Calculated properties

the reaction CHCHCHC* → CCHCHC* + H* on Al-terminated θ-CuAl2(001) was studied in rev-vdW-DF2 (remark: this method missed its lab check), where its activation energy (E$_{a}$) relative to the adsorbed reactant state equals 1.33 eV. Within r²SCAN+rVV10//rev-vdW-DF2, cleavage of hydrogen from surface-bound PH$_{2}$, with PH and H both staying adsorbed, on tetragonal MoSi$_{2}$(112) terminated by silicon (remark: the same calculation in rev-vdW-DF2 missed its lab check) is found to have an activation energy (E$_{a}$) relative to the adsorbed reactant state of 0.57 eV.